First-principles data

At the transition-state theory on r2SCAN+rVV10 level, the reaction C2H5O* → C2H4O + H* at a full inhibitor layer of ethanol (bound by EtOH → C2H5O* + ½ H2; 5.7 per nm²) on bare Ru(0001) (1.57 nm² cell) (remark: this method missed its lab check on layers' densities and losses) shows a common logarithm of k$_{des}$ in s⁻¹ for the volatile product at 250 °C of 6.1.